{"formula": "La3Mg4Si4", "sg": "Immm", "xc": "r2SCAN meta-GGA", "absorption cross section per unit volume of a small sphere in water from 400 to 700 nm [μm²/μm³]": 11, "absorption cross section per unit volume of a small sphere in water from 700 to 1350 nm [μm²/μm³]": 5.4}